DFT results

At the r²SCAN+rVV10 level, Fe lattice-matched in-plane to an Ti(0001) substrate (1 monolayer) (remark: the slab's magnetism may be an artefact) shows a work function of 3.89 eV, a shortest distance from the first layer to substrate Ti of 2.43 Å, a magnitude of the top layer's Hirshfeld spin moment per atom of 2.69 μB and a top layer's d-band centre relative to the Fermi level of -1.01 eV.